First-principles data

Cu (Fm-3m), jump of one solute Ag atom into a neighboring Cu vacancy, 2.53 Å jump with fractional vector 0, 0.5, 0.5 by RPBE + a wind-force scattering model (remark: the same calculation in r2SCAN missed its lab check) => electron-wind coefficient K, the wind's effective charge times the resistivity (negative if pushed along the electron flow) (current along the jump) -42 μΩ cm
[RhCl(CO)₂]2 + Si₂H₆ thermal ALD of Rh on an Rh(211) substrate, doses: 10 Pa for 2 s then 100 Pa for 10 s, with 5 s purges by a mean-field microkinetic model on optB88-vdW//rev-vdW-DF2 (worse than guessing on published processes) (remark: this model missed its lab check; every site acts as a step edge in the model; the model has no sink for the precursor's carbon, so any that stays limits growth; some by-products' volatility is assumed; saturation is unsure, as dense layers rebuild the surface; unlimited, CVD-like growth from an endless supply of gas) => net Rh growth per cycle (200 °C) 65 atoms/nm², net Rh growth per cycle (300 °C) 230 atoms/nm², net Rh growth per cycle (400 °C) 5800 atoms/nm²
the gas-phase dissociative ionization e⁻ + V(iPr)Cl3 → V(iPr)Cl2 + Cl⁺ + 2 e⁻ by B2GP-PLYP-D3(BJ)//ωB97X-D3(BJ) (remark: not checked against measurements; spin-contaminated) => thermochemical threshold energy at 0 K 16.20 eV
a-SiO₂ slab with 4.1 surface OH per nm², MoOF4 adsorbed on a full inhibitor layer of bis(dimethylamino)dimethylsilane (bound by SiMe2(NMe2)2 + H* → SiC4H12N* + C2H7N; 2.1 per nm²), 1.45 nm² cell, gas at 10 Pa by transition-state theory on rev-vdW-DF2//r2SCAN+rVV10 (remark: not checked against measurements; one patch of a glass that a learned potential made; the slab has a lower form; with estimated vibrations) => log10 of the equilibrium fractional coverage by the intact molecule, ignoring reactions (400 °C) -7.2
amorphous InGaZnO4 of low density (4.75 g/cm³), O atom (bonded to 2 Ga and 1 Zn at 1.86 to 1.94 Å), defect-free, quenched sample 7 by r2SCAN with semicore states (remark: such values missed their lab check; a learned potential made the glass) => quadrupole coupling C_Q of ¹⁷O 5.79 MHz
a single Cu adatom on Ir(111) with a quarter monolayer of O by PBEsol (remark: the same calculation in r2SCAN+rVV10 missed its lab check on metal adatoms; the added element's arrangement is assumed) => adsorption energy from the free atom (negative if bound) -3.194 eV
NH₃* + Cl* → NH₂* + HCl* step on the (110) surface of RhAl with mixed Al/Rh termination by rev-vdW-DF2 (remark: this method missed its lab check; only an estimate, as no saddle converged) => activation barrier from the separately adsorbed reactants 1.50 eV
the gas-phase dissociation RuI2(CO)3⁻ → RuI(CO)3⁻ + I by ωB97M-V//ωB97X-D3(BJ) (remark: not checked against measurements) => dissociation energy at 0 K 2.10 eV
GaN, vacancy–O complex (V_Ga–O_N), charge +1, spin 3/2, about Cs symmetry, nucleus: Ga with 4 N at 1.93 to 1.94 Å, 1.93 Å from the atom with the most spin, mean of 2 alike, the lower in isotropic coupling's size of 2 such by HSE06 (remark: a state with opposed spins is lower; the ground state is unsure; the isotropic part lacks core polarization) => principal ⁶⁹Ga hyperfine value (smallest in size) -34.8 MHz, principal ⁶⁹Ga hyperfine value (middle in size) -35.1 MHz, principal ⁶⁹Ga hyperfine value (largest in size) -36.0 MHz
amorphous WO₃ slab with a surface OH density of 4.1 per nm², modeling the native oxide on tungsten, reaction [C4H9S]* + MoCl5 → Cl* + [C4H9S]MoCl4 at a full inhibitor layer of butanethiol (bound by BuSH + OH* → C4H9S* + H2O; 4.1 per nm²), 1.46 nm² cell by r2SCAN+rVV10 (remark: not checked against measurements; a structure isn't fully relaxed; one patch of a glass that a learned potential made; other bonds change too) => reaction energy (from the separated reactants to the adsorbed products) -0.18 eV
TaN (P-6m2), randomly placed O atoms on N sites, 2.9 per 100 lattice sites, or 6% of the N sites by PBEsol => typical distance from O to the nearest O 4.67 Å, typical distance from O to the nearest N 2.87 Å, typical distance from O to the nearest Ta 2.23 Å, typical distance from N to the nearest N 2.88 Å, typical distance from N to the nearest Ta 2.20 Å, typical distance from Ta to the nearest Ta 2.86 Å
rutile TiO₂, H interstitial, charge 0, spin 1/2, about C1 symmetry, nucleus: Ti with 6 O at 1.97 to 2.12 Å, with the most spin by HSE06 => net spin on the atom (in its Voronoi cell) 0.743 electrons, net s spin on the atom (in its PAW sphere) 0.006 electrons, net p spin on the atom (in its PAW sphere) 0.006 electrons, net d spin on the atom (in its PAW sphere) 0.723 electrons
orthorhombic LuNiC₂ (Amm2), r2SCAN structure, axes a < b < c by HSE06 (remark: the lattice has imaginary phonons at 295 K in one or more functionals) => mean Fermi velocity 6.67 ×10⁵ m/s
orthorhombic TaFeP (Pnma), r2SCAN structure, axes b < a < c by PBEsol => ballistic conductance per area (across the (001) plane) 0.183 ×10¹⁵ S/m², ballistic conductance per area (across the (100) plane) 0.179 ×10¹⁵ S/m², ballistic conductance per area (across the (010) plane) 0.223 ×10¹⁵ S/m², ballistic conductance per area (across the (110) plane) 0.209 ×10¹⁵ S/m², ballistic conductance per area (across the (101) plane) 0.183 ×10¹⁵ S/m², ballistic conductance per area (across the (011) plane) 0.219 ×10¹⁵ S/m²
hexagonal SiC (P6₃mc), 4H polytype, in tension along [2-1-10], other stresses relaxed by r2SCAN => distance between the Si-C neighbours that the load stretches most (at 27.5% tensile strain) 2.179 Å, distance between the Si-C neighbours that the load stretches most (at 30% tensile strain) 2.207 Å, distance between the Si-C neighbours that the load stretches most (at 32.5% tensile strain) 2.233 Å, distance between the Si-C neighbours that the load stretches most (at 35% tensile strain) 2.260 Å, distance between the Si-C neighbours that the load stretches most (at 37.5% tensile strain) 2.287 Å
gas-phase addition Nb((CH3)3CN)(N(CH3)2)3 + SiH4 → NbH(SiH3NC(CH3)3)(N(CH3)2)3 by ωB97M-V//ωB97X-D3(BJ) (remark: not checked against measurements) => activation enthalpy at 298 K (from separated reactants, singlet path) 57.8 kJ/mol